Simulation summary

Calculations on glassy Al₀.₆Si₀.₄O₁.₇ with r2SCAN+rVV10 (remark: a learned potential made the glass) yield a mean Born effective charge (BEC) on aluminum atoms of 2.73 e, a mean Born effective charge (BEC) on oxygen atoms of -1.71 e and a mean Born effective charge (BEC) on silicon atoms of 3.16 e. With r2SCAN+rVV10, we obtain for amorphous Si54K30Na16 oxide (remark: a learned potential made the glass; the cells have voids) a mean Born effective charge (BEC) on potassium atoms of 1.16 e, a mean Born effective charge (BEC) on sodium atoms of 1.04 e, a mean Born effective charge (BEC) on oxygen atoms of -1.61 e and a mean Born effective charge (BEC) on silicon atoms of 2.94 e. Calculations on glassy Zn₀.₅₆Si₀.₃Sn₀.₁₄O₁.₄₄ with r2SCAN+rVV10 (remark: a learned potential made the glass) yield a mean Born effective charge (BEC) on oxygen atoms of -1.86 e, a mean Born effective charge (BEC) on silicon atoms of 3.21 e, a mean Born effective charge (BEC) on tin atoms of 3.79 e and a mean Born effective charge (BEC) on zinc atoms of 2.12 e. Calculations on amorphous Si38Ba35B27 oxide with r2SCAN+rVV10 (remark: a learned potential made the glass) yield a mean Born effective charge (BEC) on boron atoms of 2.12 e, a mean Born effective charge (BEC) on barium atoms of 2.64 e, a mean Born effective charge (BEC) on oxygen atoms of -1.76 e and a mean Born effective charge (BEC) on silicon atoms of 3.08 e. Calculations on glassy As₇Sb₉Se₈₄ with r2SCAN+rVV10 (remark: a learned potential made the glass) yield a mean Born effective charge (BEC) on arsenic atoms of 1.76 e, a mean Born effective charge (BEC) on antimony atoms of 2.67 e and a mean Born effective charge (BEC) on selenium atoms of -0.43 e. Calculations on glassy Si₀.₇Al₀.₂₄B₀.₀₆OxNy (N/(N+O) = 0.68) with r2SCAN+rVV10 (remark: a learned potential made the glass) yield a mean Born effective charge (BEC) on aluminum atoms of 2.79 e, a mean Born effective charge (BEC) on boron atoms of 2.11 e, a mean Born effective charge (BEC) on nitrogen atoms of -2.32 e, a mean Born effective charge (BEC) on oxygen atoms of -2.01 e and a mean Born effective charge (BEC) on silicon atoms of 3.25 e. Calculations on glassy Si₀.₇₃La₀.₂₇O₁.₈₆₅ with r2SCAN+rVV10 (remark: a learned potential made the glass) yield a mean Born effective charge (BEC) on lanthanum atoms of 3.91 e, a mean Born effective charge (BEC) on oxygen atoms of -1.85 e and a mean Born effective charge (BEC) on silicon atoms of 3.27 e. Calculations on glassy Nb₀.₄Hf₀.₃La₀.₂Ti₀.₁O₂.₁ with r2SCAN+rVV10 (remark: a learned potential made the glass) yield a mean Born effective charge (BEC) on hafnium atoms of 5.21 e, a mean Born effective charge (BEC) on lanthanum atoms of 4.45 e, a mean Born effective charge (BEC) on niobium atoms of 5.84 e, a mean Born effective charge (BEC) on oxygen atoms of -2.50 e and a mean Born effective charge (BEC) on titanium atoms of 4.81 e. With r2SCAN+rVV10, we obtain for glassy Hf₀.₇₆Y₀.₁₈La₀.₀₆OxNy (N/(N+O) = 0.24) (remark: a learned potential made the glass) a mean Born effective charge (BEC) on hafnium atoms of 4.77 e, a mean Born effective charge (BEC) on lanthanum atoms of 4.34 e, a mean Born effective charge (BEC) on nitrogen atoms of -3.16 e, a mean Born effective charge (BEC) on oxygen atoms of -2.59 e and a mean Born effective charge (BEC) on yttrium atoms of 3.90 e. With r2SCAN+rVV10, we obtain for glassy Si₀.₅₆Al₀.₃₂Zr₀.₁₂O₁.₈₄ (remark: a learned potential made the glass) a mean Born effective charge (BEC) on aluminum atoms of 2.74 e, a mean Born effective charge (BEC) on oxygen atoms of -1.76 e, a mean Born effective charge (BEC) on silicon atoms of 3.28 e and a mean Born effective charge (BEC) on zirconium atoms of 4.32 e. With r2SCAN+rVV10, we obtain for amorphous In40Sn29Ge19Zn12 oxide (remark: a learned potential made the glass) a mean Born effective charge (BEC) on germanium atoms of 3.43 e, a mean Born effective charge (BEC) on indium atoms of 3.33 e, a mean Born effective charge (BEC) on oxygen atoms of -2.03 e, a mean Born effective charge (BEC) on tin atoms of 4.04 e and a mean Born effective charge (BEC) on zinc atoms of 2.22 e. Calculations on glassy Ga₂₄Sb₁₈Se₅₈ with r2SCAN+rVV10 (remark: a learned potential made the glass) yield a mean Born effective charge (BEC) on gallium atoms of 2.55 e, a mean Born effective charge (BEC) on antimony atoms of 2.71 e and a mean Born effective charge (BEC) on selenium atoms of -1.90 e.